Simulation summary

According to r2SCAN meta-GGA, SnAg5 (P-62m) ((0001) in-plane biaxial strain of -1%) has a strain normal to the (0001) plane of 0.797 %.

According to r2SCAN meta-GGA, PdB4 (R-3m) has a density of 6.044 g/cm³, a mean distance to the nearest neighbour of 1.777 Å, a lattice constant a of 2.914 Å, a lattice constant c of 16.78 Å and a mean distance from the Pd site to its 8 nearest neighbours of 2.307 Å.

According to r2SCAN+D3(BJ)-ATM, TaBa2CsO5 (Immm) has a mean electron mass of 0.93 electron masses.

According to HSE06 hybrid DFT, InB3P2Sb2 (C2) (remark: doubtful: it includes the strain energy of another functional's geometry) has an energy of formation of 0.18 eV per atom.